## chalcopyrite zinc silicon diarsenide in I4̄2d, Ru-on-Si substitution, 1 in 8
HSE06 results
theoretical widest gap near the Fermi level: 1.150 eV
theoretical gap between filled and empty levels: 1.150 eV
measured: undoped ZnSiAs2 (chalcopyrite, I-42d): band gap = 1.7 eV (300 K, direct)

## cesium metazirconate (Cs₂ZrO₃) in Cmcm, neutral Cs monovacancy, 36-atom cell
vdW-DF2 results
net spin moment of the cell: 0.997 μB
largest spin moment on one atom: 0.062 μB